According to r²SCAN+rVV10, a surface O atom (bonded to Si, and to Co of the adsorbate; 0.3 Å below the adsorbate-free surface's top heavy atom) beside the adsorbed product of the step O-Co(C5H5)* + H2S → O-Co(SH)* + CpH (earlier: CoCp2 binds at O-H and loses Cp as CpH) on α-cristobalite SiO2(101) with 4.9 Q³ silanols/nm² (adsorbate coverage of 0.61 per nm²) (remark: the product may have lower forms) has an O-Si bond distance of 1.59 angstrom and an O–Co bond length to the adsorbate of 1.83 angstrom.